According to DFT-r2SCAN, Sc2Hf2Sn2N (space group I4/mmm) has an average Bader volume per Sc atom of 12.8 Å³, an average Bader volume per Hf atom of 15.7 Å³, an average Bader volume per Sn atom of 36.8 Å³ and an average Bader volume per N atom of 12.3 Å³.
According to DFT-r2SCAN, K4Tl3MnO8 (space group C2/m) has an average Bader volume per K atom of 17.6 Å³, an average Bader volume per Tl atom of 16.3 Å³, an average Bader volume per Mn atom of 8.9 Å³ and an average Bader volume per O atom of 14.0 Å³.
At the DFT-r2SCAN level, Nb2C (space group P-3m1) shows an average Bader volume per Nb atom of 15.5 Å³ and an average Bader volume per C atom of 11.3 Å³.
According to DFT-r2SCAN, Sr6Ag2O (space group P2_1/c) has an average Bader volume per Sr atom of 27.8 Å³, an average Bader volume per Ag atom of 62.1 Å³ and an average Bader volume per O atom of 19.3 Å³.
At the DFT-r2SCAN level, Ta2Ni3Zn (space group P6_3/mmc) shows an average Bader volume per Ta atom of 15.0 Å³, an average Bader volume per Ni atom of 12.3 Å³ and an average Bader volume per Zn atom of 11.6 Å³.
At the DFT-r2SCAN level, CsAuGa2 (space group Cmcm) shows an average Bader volume per Cs atom of 39.2 Å³, an average Bader volume per Au atom of 28.6 Å³ and an average Bader volume per Ga atom of 24.2 Å³.
According to r²SCAN+rVV10, Ag4Mn3Te8 (space group R-3m) has an average Bader volume per Ag atom of 21.7 Å³, an average Bader volume per Mn atom of 12.8 Å³ and an average Bader volume per Te atom of 34.1 Å³.
At the DFT-r2SCAN level, Y4SiAsSe2 (space group P2/m) shows an average Bader volume per Y atom of 16.0 Å³, an average Bader volume per Si atom of 33.9 Å³, an average Bader volume per As atom of 33.3 Å³ and an average Bader volume per Se atom of 33.0 Å³.
According to DFT-r2SCAN, CaTi4S8 (space group C2/m) has an average Bader volume per Ca atom of 14.2 Å³, an average Bader volume per Ti atom of 8.9 Å³ and an average Bader volume per S atom of 28.4 Å³.
At the DFT-r2SCAN level, CaAl2S4 (space group Fddd) shows an average Bader volume per Ca atom of 14.3 Å³, an average Bader volume per Al atom of 5.1 Å³ and an average Bader volume per S atom of 32.0 Å³.
According to r²SCAN+rVV10, CsScP2Se4S3 (space group C2) has an average Bader volume per Cs atom of 38.2 Å³, an average Bader volume per Sc atom of 10.7 Å³, an average Bader volume per P atom of 12.7 Å³, an average Bader volume per Se atom of 34.5 Å³ and an average Bader volume per S atom of 30.1 Å³.
At the DFT-r2SCAN level, Hf3Nb3Ru10B4 (space group Amm2) shows an average Bader volume per Hf atom of 12.4 Å³, an average Bader volume per Nb atom of 12.6 Å³, an average Bader volume per Ru atom of 16.5 Å³ and an average Bader volume per B atom of 7.7 Å³.
At the r²SCAN+rVV10 level, Cs2TlCuBr4 (space group Cmcm) shows an average Bader volume per Cs atom of 39.5 Å³, an average Bader volume per Tl atom of 34.6 Å³, an average Bader volume per Cu atom of 15.2 Å³ and an average Bader volume per Br atom of 41.1 Å³.
At the r²SCAN+rVV10 level, C18H14F4I2N2S2 (space group P-1) shows an average Bader volume per C atom of 9.8 Å³, an average Bader volume per H atom of 6.9 Å³, an average Bader volume per N atom of 13.8 Å³, an average Bader volume per S atom of 25.6 Å³, an average Bader volume per I atom of 44.2 Å³ and an average Bader volume per F atom of 15.7 Å³.
At the r²SCAN+U level, NaAgPuBr5 (space group C2/c) shows an average Bader volume per Na atom of 11.1 Å³, an average Bader volume per Ag atom of 24.4 Å³, an average Bader volume per Pu atom of 21.6 Å³ and an average Bader volume per Br atom of 41.6 Å³.
At the DFT-r2SCAN level, La2RuSi2 (space group C2/m) shows an average Bader volume per La atom of 24.2 Å³, an average Bader volume per Ru atom of 21.7 Å³ and an average Bader volume per Si atom of 22.2 Å³.
According to DFT-r2SCAN, Pd4PtZn3 (space group Pmmm) has an average Bader volume per Pd atom of 16.0 Å³, an average Bader volume per Pt atom of 17.4 Å³ and an average Bader volume per Zn atom of 11.2 Å³.
At the DFT-r2SCAN level, MgRh2Al (space group P4/mmm) shows an average Bader volume per Mg atom of 5.0 Å³, an average Bader volume per Rh atom of 22.6 Å³ and an average Bader volume per Al atom of 5.3 Å³.
At the DFT-r2SCAN level, RbTc2F11 (space group Ibam) shows an average Bader volume per Rb atom of 27.3 Å³, an average Bader volume per Tc atom of 9.3 Å³ and an average Bader volume per F atom of 15.7 Å³.
At the DFT-r2SCAN level, Sc2TaCo2 (space group Immm) shows an average Bader volume per Sc atom of 11.5 Å³, an average Bader volume per Ta atom of 21.9 Å³ and an average Bader volume per Co atom of 19.6 Å³.
At the DFT-r2SCAN level, TiAu3Zn (space group C2/m) shows an average Bader volume per Ti atom of 10.9 Å³, an average Bader volume per Au atom of 20.1 Å³ and an average Bader volume per Zn atom of 11.7 Å³.
According to DFT-r2SCAN, Mg5Pd4Ag (space group P4/mmm) has an average Bader volume per Mg atom of 5.7 Å³, an average Bader volume per Pd atom of 26.5 Å³ and an average Bader volume per Ag atom of 27.6 Å³.
At the DFT-r2SCAN level, Y6RuCu5 (space group Cmmm) shows an average Bader volume per Y atom of 16.3 Å³, an average Bader volume per Ru atom of 29.0 Å³ and an average Bader volume per Cu atom of 24.0 Å³.
According to DFT-r2SCAN, Y4AsPSe2 (space group P2/m) has an average Bader volume per Y atom of 15.7 Å³, an average Bader volume per As atom of 32.6 Å³, an average Bader volume per P atom of 31.1 Å³ and an average Bader volume per Se atom of 32.4 Å³.
At the r²SCAN+rVV10 level, Na2CaCdSb2 (space group Pmc2_1) shows an average Bader volume per Na atom of 10.7 Å³, an average Bader volume per Ca atom of 15.6 Å³, an average Bader volume per Cd atom of 25.7 Å³ and an average Bader volume per Sb atom of 51.1 Å³.
According to DFT-r2SCAN, Cu5As2 (space group Ibam) has an average Bader volume per Cu atom of 11.7 Å³ and an average Bader volume per As atom of 17.8 Å³.
At the DFT-r2SCAN level, Pd2Ag5Au4 (space group P2/m) shows an average Bader volume per Pd atom of 15.5 Å³, an average Bader volume per Ag atom of 16.7 Å³ and an average Bader volume per Au atom of 19.0 Å³.
According to DFT-r2SCAN, ZnIn4Ga5 (space group C2) has an average Bader volume per Zn atom of 16.4 Å³, an average Bader volume per In atom of 23.7 Å³ and an average Bader volume per Ga atom of 20.1 Å³.
At the r²SCAN+U+rVV10 level, Tl2Mn3Cl8 (space group C2/m) shows an average Bader volume per Tl atom of 32.8 Å³, an average Bader volume per Mn atom of 11.4 Å³ and an average Bader volume per Cl atom of 30.3 Å³.
At the DFT-r2SCAN level, YAsO3 (space group R3m) shows an average Bader volume per Y atom of 13.6 Å³, an average Bader volume per As atom of 19.6 Å³ and an average Bader volume per O atom of 17.4 Å³.
At the DFT-r2SCAN level, La2Rh3PdSn2 (space group P3m1) shows an average Bader volume per La atom of 21.4 Å³, an average Bader volume per Rh atom of 21.3 Å³, an average Bader volume per Pd atom of 21.1 Å³ and an average Bader volume per Sn atom of 21.8 Å³.
At the DFT-r2SCAN level, Y3Mg3Ir2Ga (space group P-62m) shows an average Bader volume per Y atom of 16.4 Å³, an average Bader volume per Mg atom of 7.1 Å³, an average Bader volume per Ir atom of 39.2 Å³ and an average Bader volume per Ga atom of 40.6 Å³.